Simulation summary

FeMn in Pm-3m by LDA (VWN) → net magnetic moment 1.60 μB/atom
Mn<sub>4</sub>Ni<sub>4</sub>BiSb<sub>3</sub> in P-43m by AM05 → net magnetic moment 1.33 μB/atom
L12 FePt3 in Pm-3m, +3% uniaxial strain along [110], other dimensions held by HSE06 (remark: not the ground state) → net magnetic moment 1.33 μB/atom; vs expt.: unstrained FePt3 (disordered, Fm-3m): saturation moment per atom 1 μB (disordered by plastic deformation, 24.9 at.% Fe)
D022 VPd<sub>3</sub> by vdW-DF2 → net magnetic moment 0.23 μB/atom